r2SCAN+SOC run on Ga3Ti2 in P4/m, no. 83, (100) surface plane, t_film = 15.5 Å finished: work function = 4.15 eV
hybrid DFT (HSE06) run on Cu2Ag3 in P4/nmm, no. 129, (101) surface plane, t_film = 8.4 Å (remark: doubtful) finished: work function = 4.15 eV
DFT (LDA) run on Zr2Ge in P-62m, no. 189, (10-10) surface plane, t_film = 6.4 Å finished: work function = 4.00 eV
DFT-PBEsol run on PtMg2Sr in Cmcm, no. 63, (001) surface plane, t_film = 4.1 Å finished: work function = 3.21 eV
hybrid DFT (HSE06) run on Ir5W4Ta in P4/mmm, no. 123, (110) surface plane, t_film = 5.9 Å finished: work function = 4.84 eV
DFT-PBEsol run on NbTa2P3, film with its surfaces parallel to the (10-10) planes, ~10 Å thick ({11-20} of the parent hexagonal lattice) finished: work function = 4.17 eV
WC run on CuYP in P-6m2, no. 187, (11-20) surface plane, t_film = 11.7 Å finished: work function = 3.81 eV
DFT (r2SCAN) run on Pb2RuNaO6 in P21/c, no. 14, (001) surface plane, t_film = 12.1 Å finished: work function = 4.49 eV
DFT (LDA) run on CdBa, film with its surfaces parallel to the (110) planes, t ≈ 9 Å, outermost Ba atoms replaced with Sr finished: work function = 3.09 eV
DFT (LDA) run on Y2SnC in P63/mmc, (11-20) surface, 5.4 Å film finished: work function = 3.12 eV
DFT-PBEsol run on WYN2 in Pnma, no. 62, (001) surface plane, t_film = 15.6 Å finished: work function = 4.39 eV
rev-vdW-DF2 run on AlY in Cmcm, no. 63, (001) surface plane, t_film = 11.0 Å finished: work function = 3.71 eV